{"formula": "a-InGaZnO4 cooled at a rate of 3 × 10¹² K/s", "case": "O atom (bonded to 1 In, 1 Ga and 1 Zn; 2.97 Å from the defect) at an O vacancy (charge 0; the missing O was bonded to 2 In and 1 Zn; nearest metals Zn at 1.6 Å, In at 1.9 Å, In at 1.9 Å, Ga at 3.3 Å and Zn at 3.6 Å)", "xc": "HSE06 on r2SCAN geometries", "remark": "such values missed their lab check; a learned potential made the glass", "¹⁷O C_Q [MHz]": 5.86}
{"formula": "amorphous Ga2O3", "case": "O atom (bonded to 3 Ga; 3.08 Å from the defect) at interstitial H (charge -1; as a hydroxyl; nearest metals Ga at 2.4 Å, Ga at 2.4 Å, Ga at 2.5 Å, Ga at 2.8 Å and Ga at 3.2 Å)", "xc": "LAK on r2SCAN geometries", "remark": "such values missed their lab check; a learned potential made the glass; metals trap two of the electrons, and in HSE06 such forms are almost never as stable as charge +1; includes a lasting rearrangement of the glass", "¹⁷O C_Q [MHz]": 4.56}
{"formula": "amorphous indium gallium zinc oxide with an atomic ratio of In:Ga:Zn = 2:1:1", "case": "O atom (bonded to 2 In and 2 Ga; to 2 In and 1 Ga without the defect; 2.19 Å from the defect) at an O vacancy holding two H (charge +2; as one H on metal and a hydroxyl; the missing O was bonded to 2 Ga and 1 Zn; nearest metals Ga at 1.8 Å, Ga at 1.9 Å, Zn at 2.1 Å, Ga at 2.5 Å and Ga at 3.7 Å)", "xc": "LAK on r2SCAN geometries", "remark": "such values missed their lab check; a learned potential made the glass", "¹⁷O C_Q [MHz]": 2.83}
{"formula": "amorphous indium gallium zinc oxide with an atomic ratio of In:Ga:Zn = 10:1:1", "case": "O atom (bonded to 4 In at 2.10 to 2.52 Å), defect-free, melt-quenched sample 3", "xc": "r2SCAN with semicore states", "remark": "such values missed their lab check; a learned potential made the glass", "¹⁷O C_Q [MHz]": 2.69}
{"formula": "amorphous indium gallium zinc oxide with an atomic ratio of In:Ga:Zn = 4:1:1", "case": "O atom (bonded to 4 In; 2.80 Å from the defect) at an O vacancy holding two H (charge +2; as one H on metal and a hydroxyl; the missing O was bonded to 4 In; nearest metals In at 2.1 Å, In at 2.2 Å, In at 2.3 Å, In at 2.7 Å and In at 3.6 Å)", "xc": "LAK on r2SCAN geometries", "remark": "such values missed their lab check; a learned potential made the glass; includes a lasting rearrangement of the glass; the sign means little, as η is near 1", "¹⁷O C_Q [MHz]": 3.70}
{"formula": "amorphous indium gallium zinc oxide with an atomic ratio of In:Ga:Zn = 1:1:2", "case": "O atom (bonded to 2 In, 1 Ga and 1 Zn; to 2 In and 1 Ga without the defect; 3.34 Å from the defect) at an O vacancy (charge 0; the missing O was bonded to 3 In and 1 Zn; nearest metals In at 1.8 Å, Zn at 1.8 Å, In at 2.2 Å, In at 2.9 Å and Zn at 3.7 Å)", "xc": "HSE06 on r2SCAN geometries", "remark": "such values missed their lab check; a learned potential made the glass", "¹⁷O C_Q [MHz]": 4.27}
{"formula": "amorphous In-Ga-Zn oxide (In:Ga:Zn = 3:1:1)", "case": "O atom (bonded to 3 In and 1 Zn; 3.01 Å from the defect) at an O vacancy holding two H (charge 0; as two H on metals; the missing O was bonded to 3 In and 1 Ga; nearest metals Ga at 1.8 Å, In at 2.3 Å, In at 2.7 Å, In at 2.7 Å and In at 3.4 Å)", "xc": "LAK on r2SCAN geometries", "remark": "such values missed their lab check; a learned potential made the glass; the sign means little, as η is near 1", "¹⁷O C_Q [MHz]": 2.79}
{"formula": "amorphous indium gallium zinc oxide with an atomic ratio of In:Ga:Zn = 1:3:6", "case": "O atom (bonded to 2 Ga and 1 Zn; 2.94 Å from the defect) at an O vacancy (charge 0; the missing O was bonded to 1 Ga and 3 Zn; nearest metals Zn at 1.5 Å, Ga at 1.5 Å, Zn at 2.0 Å, Zn at 2.3 Å and Zn at 3.4 Å)", "xc": "LAK on r2SCAN geometries", "remark": "such values missed their lab check; a learned potential made the glass", "¹⁷O C_Q [MHz]": 5.40}
{"formula": "a-Ga-Zn-O (cation ratio Ga:Zn = 1:2)", "case": "O atom (neighbours Ga at 1.82 Å (which has 4 O), Zn at 1.92 Å (4 O), Zn at 1.93 Å (4 O); 2.99 Å from the defect) at an O vacancy (charge 0; the missing O was bonded to 4 Zn; nearest metals Zn at 1.5 Å, Zn at 1.5 Å, Zn at 1.8 Å, Ga at 2.9 Å and Zn at 3.0 Å)", "xc": "r2SCAN meta-GGA", "remark": "such values missed their lab check; a learned potential made the glass", "¹⁷O C_Q [MHz]": 4.30, "η (EFG)": 0.74}
{"formula": "amorphous indium gallium zinc oxide with an atomic ratio of In:Ga:Zn = 1:2:1", "case": "O atom (bonded to 1 In and 2 Zn; 3.36 Å from the defect) at interstitial H (charge +1; as a hydroxyl; nearest metals Zn at 2.5 Å, Zn at 2.5 Å, Zn at 2.5 Å, Ga at 3.2 Å and Ga at 3.2 Å)", "xc": "LAK on r2SCAN geometries", "remark": "such values missed their lab check; a learned potential made the glass", "¹⁷O C_Q [MHz]": 4.12}
{"formula": "a-Ga-Zn-O (cation ratio Ga:Zn = 5:1)", "case": "O atom (bonded to 3 Ga and 1 Zn; 2.61 Å from the defect) at an O vacancy (charge +2; the missing O was bonded to 2 Ga and 2 Zn; nearest metals Ga at 2.2 Å, Ga at 2.4 Å, Zn at 2.5 Å, Zn at 2.7 Å and Ga at 3.0 Å)", "xc": "r2SCAN meta-GGA", "remark": "such values missed their lab check; a learned potential made the glass; includes a lasting rearrangement of the glass; the sign means little, as η is near 1", "¹⁷O C_Q [MHz]": 4.51, "η (EFG)": 0.93}
{"formula": "amorphous indium gallium zinc oxide with an atomic ratio of In:Ga:Zn = 4:2:3", "case": "O atom (bonded to 1 In and 2 Ga; 3.83 Å from the defect) at an O vacancy holding two H (charge +2; as one H on metal and a hydroxyl; the missing O was bonded to 3 In and 1 Zn; nearest metals In at 2.0 Å, Zn at 2.1 Å, In at 2.3 Å, In at 2.7 Å and Ga at 3.1 Å)", "xc": "HSE06 on r2SCAN geometries", "remark": "such values missed their lab check; a learned potential made the glass; the sign means little, as η is near 1", "¹⁷O C_Q [MHz]": 4.71}